Computed values

Calculations on a two-dimensional (2D) nanosheet of molybdenum dichloride dioxide with HSE06 yield an ionization potential of 9.05 eV. With HSE06, we obtain for the (100) facet of Cs2PbCl2Br2 (space group I4/mmm, No. 139) (8.4 Å thick film) an ionization potential of 5.88 eV. With r²SCAN+D3(BJ)-ATM, we obtain for a two-dimensional (2D) nanosheet of ordered In0.875Ga0.125Se (space group Cm, No. 8) (2L) (remark: doubtful) an ionization potential of 5.82 eV. With HSE06, we obtain for the (11-20) surface of Al2AsSb (space group P3m1) (6.3 Å film) an ionization potential of 5.55 eV. Calculations on the (11-20) surface of MgHg2ZnTe4 (space group R3m) (11.3 Å film) with r2SCAN yield an ionization potential of 5.33 eV. Calculations on the (100) facet of Ba2CaB2S6 (space group C2/m, No. 12) (5.0 Å thick film) with PBEsol+D3 yield an ionization potential of 4.16 eV. Calculations on the (110) facet of YLuS3 (space group Cmcm, No. 63) (14.3 Å thick film) with HSE06 yield an ionization potential of 5.89 eV. Calculations on a sheet of InPbClI2 with TASK yield an ionization potential of 5.91 eV. With LDA, we obtain for a two-dimensional (2D) nanosheet of CaBi2S4 an ionization potential of 6.59 eV. With PBEsol, we obtain for the (001) surface of SiN2 (space group Pa-3) (11.1 Å film) an ionization potential of 5.87 eV. With rMGGAC, we obtain for the (110) facet of B-tantalum pentoxide (9.1 Å thick film) an ionization potential of 6.90 eV. With PBEsol, we obtain for Br substituting for Se in a sheet of NiSe2 (5.56% Br) an ionization potential of 5.14 eV. Calculations on the (010) facet of BaTeI (space group Immm, No. 71) (16.2 Å thick film) with EV93 yield an ionization potential of 4.48 eV. Calculations on the (010) surface of Ba2CN2Br2 (space group C2/m) (11.5 Å film) with TASK yield an ionization potential of 4.62 eV. Calculations on a (11-20) film of ZnAlPS (about 13 Å thick (on the ordered crystal's own axes), with N for the outermost P) with TASK yield an ionization potential of 5.46 eV. Calculations on a two-dimensional (2D) nanosheet of CoC4N2H4Cl2 (space group Cmmm, No. 65) (2L) with r2SCAN yield an ionization potential of 5.25 eV. Calculations on the (11-20) facet of ordered Hg0.6Zn0.4Te (space group R3m, No. 160) (6.7 Å thick film) with PBEsol yield an ionization potential of 5.04 eV. With PBEsol, we obtain for the (110) facet of CaPtAs (space group Pmc2_1, No. 26) (3.9 Å thick film) an ionization potential of 2.80 eV. With r²SCAN+D3(BJ), we obtain for a sheet of Li2PtBr6 (space group P-31m) (1 layer) an ionization potential of 7.45 eV. Calculations on the (11-20) facet of KBiSe2 (space group R3m, No. 160) (8.4 Å thick film) with BLYP yield an ionization potential of 4.26 eV. With r2SCAN, we obtain for the (110) facet of Pb2Sn2S3Se (space group P4mm, No. 99) (14.7 Å thick film) an ionization potential of 4.08 eV. Calculations on a two-dimensional (2D) nanosheet of silicon monotelluride (space group Cmc2_1, No. 36) (1L) with r²SCAN+D3(BJ) yield an ionization potential of 4.62 eV. With PBEsol, we obtain for the (010) facet of ZrSSe (space group Pnma, No. 62) (7.7 Å thick film) an ionization potential of 5.52 eV. Calculations on the (100) surface of In3GaP4 (space group I-42m) (14.4 Å film) with r2SCAN yield an ionization potential of 5.55 eV. Calculations on a two-dimensional (2D) nanosheet of VPt3S4Se4 (space group Pm, No. 6) (2L) with r²SCAN+D3(BJ) (remark: doubtful) yield an ionization potential of 5.64 eV. With HSE06, we obtain for the (11-20) surface of SrAlSiH (space group P3m1) (4.2 Å film) an ionization potential of 3.95 eV. With PBEsol, we obtain for the (100) surface of beta-PbO2 (space group P42/mnm) (10.0 Å film) an ionization potential of 7.71 eV. With r2SCAN, we obtain for the (010) facet of Mg2AgInS4 (space group Cm, No. 8) (8.1 Å thick film) an ionization potential of 5.89 eV. Calculations on the (11-20) facet of InAl4N2P3 (space group R3m, No. 160) (7.3 Å thick film) with r2SCAN yield an ionization potential of 5.53 eV. Calculations on a (100) thin film of K2MgGeSe4 (thickness: approx. 12 Å, indexing: ordered cell, substitution: Te for outermost Se) with vdW-DF yield an ionization potential of 5.59 eV. With PBEsol, we obtain for the (100) facet of Rb4OBr2 (space group I4/mmm, No. 139) (13.5 Å thick film) an ionization potential of 2.26 eV. Calculations on a two-dimensional (2D) nanosheet of Hf2ZrS4Se2 with r2SCAN yield an ionization potential of 6.45 eV.